DFT results

interstitial H near the pseudomorphic Al$_{0.5}$Ga$_{0.5}$N/GaN(0001) interface, 2.4 Å into the Al0.5Ga0.5N from interface 1, the Ga face, (0001), of GaN against Al0.5Ga0.5N, bonded to 1 N at charge +1, bonded to 2 Al + 1 Ga at charge -1 by TASK (remark: one site in one model; shallow levels aren't counted; its depth differs with its charge) → lowest-energy charge state with the Fermi level at the GaN valence band edge 1 e, thermodynamically stable charge state at E$_F$ = E$_{CBM}$ in GaN -1 e
gas-phase reaction Ti(NHMe)4 → TiH(NHMe)3 + HN=CH2 by CCSD(T)//ωB97M-V (remark: not checked against measurements; the saddle lies below the separated products) → enthalpy of activation, ΔH‡, at T = 298 K for one step 180.4 kJ mol⁻¹
4H-SiC [P63mc], N on C's site next to interstitial O, 4H polytype, charge -1, on the C site with 4 Si at 1.89 Å, atom: O with 3 Si at 1.69 to 1.77 Å, part of the defect by r²SCAN ΔSCF (remark: such values missed their lab check) → O 1s BE shift referenced to the oxygen-on-carbon defect with charge +2 -4.43 eV, O 1s BE shift due to initial-state effects, relative to the O-on-C defect at q = +2 -5.41 eV, core-hole screening contribution to the O 1s binding-energy shift with respect to substitutional O_C with charge +2 0.98 eV
two-atom system of uncharged Xe and Tl in free space, b = 0 trajectory on the lowest electronic state found, as a function of relative translational energy by scalar-relativistic PBE0 (remark: not checked against measurements; lacks spin-orbit coupling, which matters here) → classical turning point at 1 eV 2.675 Å, classical turning point at 3 eV 2.357 Å, classical turning point at 10 eV 1.988 Å, classical turning point at 30 eV 1.658 Å, classical turning point at 100 eV 1.324 Å
surface dissociation step B2(ad) → 2 B(ad) on molybdenum(321) by rev-vdW-DF2 (remark: not checked against measurements) → reaction energy for separately adsorbed reactants and products 0.17 eV
a free-standing (001) film of 8 cation layers cut from polar orthorhombic (Pca21) HfO2, polar axis c, with 2 H2O taken up on each face per 26 Å² cell, faces named by its polarization as cut by r²SCAN on r²SCAN+rVV10 geometries (remark: not checked against measurements; the film left that phase as it relaxed, and what it became depends on the search; sensitive to the arrangement of H) → E$_{vac}$(P+ face) − E$_{vac}$(P− face) -0.45 eV
gaseous SH(OiPr)⁻, doublet, anion of: hydrido(isopropoxo)sulfur by ωB97X-D3(BJ) → S Hirshfeld charge -0.44 e, Hirshfeld charge of the lone H atom attached to the central S atom 0.01 e, Hirshfeld partial charge of the isopropoxo ligand -0.56 e, S Hirshfeld spin population 0.55, Hirshfeld N$_α$ − N$_β$ for the terminal H on the central S 0.01, Hirshfeld fragment spin of the propan-2-olato ligand 0.44
zinc-blende GaP [#216], vacancy on the P sublattice, defects of charge +1 at 1×10²⁰ cm⁻³, 300 K, single-mode relaxation time approximation, no scattering by free electrons or holes by r²SCAN + T-matrix and Boltzmann transport (remark: this method missed its lab check on dopants that give free carriers; the defect's scattering is probably a little low; a lower structure may have been missed; this charge state may not be the stable one; rough, as an atom is too loosely held to be harmonic) → frequency below which phonons carry 50% of the heat 2.2 THz, phonon mean free path at 50% cumulative thermal conductivity 59 nm
adsorbed layer of O atoms on Al-terminated Al$_3$Ta(110), slab area 1.4 × 10⁻¹⁴ cm² per cell by rev-vdW-DF2 → φ (coverage 0.7 nm⁻²) 4.03 eV, average net Bader charge on each adsorbate at 0.7 nm^-2 -1.63 e
a free-standing (001) film of 6 cation layers cut from anatase (I41/amd) TiO2, 2×2 cell, with 6 HF taken up on each face per 57 Å² cell by one-shot HSE06 on r²SCAN+rVV10 orbitals and geometries (remark: not checked against measurements; some molecules are loosely bound and turn easily; sensitive to the arrangement of H; the k-mesh can miss a band edge) → IP (average of both sides) 8.53 eV
amorphous InGaZnO4 of low density (5.53 g/cm³), In atom (bonded to 4 O; to 5 O without the defect; 2.42 Å from the defect) at an O vacancy (charge +2; the missing O was bonded to 1 In, 2 Ga and 1 Zn; nearest metals In at 2.4 Å, Ga at 2.5 Å, Zn at 2.5 Å, Ga at 2.7 Å and Ga at 3.3 Å) by LAK on r²SCAN geometries (remark: such values missed their lab check, which had only other elements; a learned potential made the glass) → C_Q(¹¹⁵In) -289 MHz
TaN [#187], Al at the Ta position by r²SCAN (remark: not checked against measurements) → solution energy of Al relative to bulk Al and bulk Ta 2.70 eV
clean (111) surface of copper, surface Cu atom (bonded to 9 Cu, and to O of the adsorbate; 0.1 Å above the adsorbate-free surface's top heavy atom) beside intact adsorbed H2O2, adsorbed at a surface density of 1.14 × 10¹⁴ per cm² by r²SCAN+rVV10 (remark: at best metastable, as a reacted form is lower) → smallest bond length d(Cu–Cu) 2.53 Å, upper end of the Cu–Cu bond-length range 2.55 Å, Cu–O bond length to the adsorbate 2.17 Å
AlH(CH$_3$)$_2$* → Al(CH$_3$)$_2$* + H* on Al-terminated θ-CuAl$_2$(001) with 21.9 Cu/nm² preadsorbed, slab area 1.46 × 10⁻¹⁴ cm² per cell by harmonic transition-state theory on optB88-vdW//rev-vdW-DF2 (remark: the same calculation in rev-vdW-DF2 missed its lab check on clean surfaces' barriers; the surface itself rearranges; the layer rearranges into a lower form than its reference; it may split as it lands; the layer has a lower arrangement that the search missed; the barrier may be too high, as the path starts above the reactants' lowest state; counts from the reactant's rearranged layer; the layer is metastable) → log10 of the forward rate coefficient in s⁻¹ at 200 °C 1.1, log10 of the forward rate coefficient in s⁻¹ at 300 °C 3.3, log10 of the forward rate coefficient in s⁻¹ at 400 °C 5.0
interstitial W inside the layer in free-standing monolayer WS2 (2H) under 2% biaxial tension by r²SCAN+rVV10 → ground-state charge for electron chemical potential at midgap 0.00 e
corundum (Al$_2$O$_3$), Hf at the Al position by HSE06 (remark: this method missed its lab check on levels) → emission linewidth at 300 K for hole capture by the 0 charge state 0.75 eV
dissociation of adsorbed SiF$_3$CH$_3$ into adsorbed CH$_3$ and SiF$_3$ on Si-terminated hexagonal MoSi$_2$(10-11) by rev-vdW-DF2 (remark: not checked against measurements) → reaction energy for separately adsorbed reactants and products -0.27 eV
cleavage of HF* to F* + H* on Rh(111) with a preadsorbed O adlayer of areal density 11.9 nm⁻², slab area 1.01 × 10⁻¹⁴ cm² per cell by harmonic transition-state theory on RPBE//rev-vdW-DF2 → log10 of the forward rate coefficient in s⁻¹ at 200 °C -1.3, log10 of the forward rate coefficient in s⁻¹ at 300 °C 0.9, log10 of the forward rate coefficient in s⁻¹ at 400 °C 2.5, log₁₀(k_−1/s⁻¹), reverse step, per site with θ = 1 for each reacting adsorbate, T = 300 °C 9.0, log10 of the reactive sticking coefficient at 300 °C, neglecting site blocking by the layer -13.5
borosilicate glass B-O scission by OH⁻ (aqueous, cluster model BF$_2$-OSi(OH)$_3$), with 3 extra explicit water molecules and 1 M etchant, via an associative route by ωB97M-V/C-PCM//B3LYP-D4 (remark: this method missed its lab check; the change with temperature is unreliable; rough, as its top isn't a saddle) → log10 of the reaction rate per bond in 1/s from the Eyring equation at 80 °C with 1 M etchant -2.1
alpha-quartz SiO$_2$, N at the O position neighboring Ge at the Si position, charge 0, spin 1/2, about C1 symmetry, nucleus: Ge with 3 O at 1.73 Å and 1 N at 1.80 Å, part of the defect, 1.8 Å from the atom with the most spin by HSE06 (remark: the isotropic part lacks core polarization) → isotropic component of the germanium-73 hyperfine tensor 22.6 MHz, uniaxial part (A∥ − A$_{iso}$)/2 of the Ge-73 hyperfine tensor -0.65 MHz
I abstraction from adsorbed cyclo[CH(SiI$_3$)CHCHCHCH] giving adsorbed cyclo[CH(SiI$_2$)CHCHCHCH] and adsorbed I on Ni-terminated δ-Ni$_2$Si(100) (b < a < c setting) by r²SCAN+rVV10//rev-vdW-DF2 (remark: the same calculation in rev-vdW-DF2 missed its lab check) → forward activation barrier from the adsorbed reactant 0.10 eV, energy of the activated complex relative to the reactant in the gas phase -2.87 eV
β-Si$_3$N$_4$, C at the Si position, charge 0, atom: N with 3 Si at 1.72 to 1.73 Å, 3.2 Å from the defect by r²SCAN ΔSCF (remark: such values missed their lab check) → N 1s XPS chemical shift vs. the equivalent site in the defect-free crystal -0.13 eV, ΔE$_B$(N 1s) relative to the perfect-crystal N site average -0.03 eV, N 1s initial-state CLS vs. the equivalent site in defect-free bulk -0.17 eV, ΔE$_B$(N 1s) due to final-state effects (vs. the same site in the pristine host) 0.04 eV
Si$_{28}$B$_{24}$N$_{54}$C$_8$H$_{10}$ model of amorphous SiBCN with 8 at.% hydrogen, reaction Si-N + H2 → Si-H + H-N of one molecule with one Si-N bond, for a single 1.86 Å bond selected for its low transition-state energy, attacked Si coordinated by 3 N and 1 C, leaving N by 3 Si at 107° and 119° to that bond by r²SCAN+rVV10 (remark: this method missed its lab check on reaction energies; the glass is a bond-switching model; this glass's gap and easiest reactions may be those of defects) → net reaction energy E$_{rxn}$ (reference: molecule in vacuum and empty glass matrix, negative values favorable) -0.71 eV
N on O's site in amorphous In-Zn oxide (In:Zn = 2:1), at an O site originally bonded to In at 2.09 Å, In at 2.22 Å, In at 2.25 Å, Zn at 2.47 Å, Fermi level at the conduction band minimum, against ½N2 and ½O2 by HSE06 (relaxed in HSE06) (remark: a learned potential made the glass; not checked against measurements, and a related check on crystals missed; one site in one model) → formation energy in charge state +1 3.65 eV, formation energy in charge state 0 4.70 eV